Simulation summary

[LAK on r²SCAN geometries] InGaZnO4 in the amorphous phase, In atom (neighbours O at 2.06, 2.10, 2.18, 2.22 and 2.26 Å; nearest metal Zn at 3.11 Å; 4.61 Å from the defect) at an O vacancy (charge +1; the missing O was bonded to 3 In and 1 Zn; nearest metals Zn at 1.8 Å, In at 2.0 Å, In at 2.3 Å, In at 2.5 Å and Ga at 3.6 Å) (remark: a learned potential made the glass; this form is never the stable one in HSE06): net s spin on the atom (in its PAW sphere) = 0.005 electrons, net p spin on the atom (in its PAW sphere) = 0.003 electrons, net d spin on the atom (in its PAW sphere) = 0.000 electrons